DFT results

We ran HSE06 on a neutral Ba vacancy in BaAgSn in P4/nmm (24-atom cell) and found that its mean density of states in a window of roughly ±0.4 eV centred on E_F is 0.558 states/eV per atom.

When the (010) facet of Ba2In in Pnma (8.8-Å-thick slab) is calculated with r2SCAN, the E_vac − E_F is 2.64 eV.

We ran HSE06 on the (10-10) surface of YAgAl4Ge2 in R-3m (6.1 Å film) (remark: doubtful: it includes the strain energy of another functional's geometry) and found that its surface energy per unit area is 1.19 J/m².

When the (0001) facet of Nb2W3Mo4 in P-3m1 (16.6-Å-thick slab) is calculated with PBEsol, the surface energy per unit area is 3.61 J/m².

When a nanosheet of HfTiPt2Se8 in C2 (N = 2 layers) is calculated with HSE06+D3(BJ) (remark: doubtful: the cells may differ in a second way, such as a distortion that only some of them made, so their differences needn't come from the stated change), the ionization potential is 5.91 eV.

When the (001) facet of CrGe2 in Pnma (12.3-Å-thick slab) is calculated with PBEsol, the nearest-neighbor distance averaged over all atoms is 2.482 Å, the slab thickness between the outermost nuclei is 10.70 Å and the shortest nearest-neighbor distance is 2.441 Å.

We ran optPBE-vdW on the (10-11) surface of D019 Fe3Ge in P63/mmc (12.0 Å film) and found that its mean density of states in a window of roughly ±0.2 eV centred on E_F is 0.837 states/eV per atom, its spin polarisation in the vicinity of the Fermi level is -23.90 % and its maximum atom-resolved spin moment is 2.401 Bohr magnetons.

We ran HSE06 on the (110) surface of Sc4Ni5Zn in P4/mmm (6.6 Å film) (remark: doubtful: it includes the strain energy of another functional's geometry) and found that its surface energy per unit area is 1.37 J/m².

When NbW2B6 in R-3m is calculated with PET-OMAD-S (machine-learned potential), the E_f is -0.35 eV per atom.

When Pt4AuCu in P4/mmm is calculated with r2SCAN+SOC, the E_f is -0.02 eV per atom.

We ran r2SCAN+rVV10 on a neutral As antisite on the Nb site (As_Nb) (site 3 of 3) in Ta2Nb4As3P3 in C2 (36-atom simulation cell) (remark: doubtful: the moment doesn't fit the electron count, so bands are partly filled on this k-mesh) and found that its total spin moment per cell is 0.666 Bohr magnetons and its maximum atom-resolved spin moment is 0.150 Bohr magnetons.

When the (100) facet of AgBiSF2 in Cmcm (5.7-Å-thick slab) is calculated with r2SCAN, the surface energy per unit area is 0.43 J/m².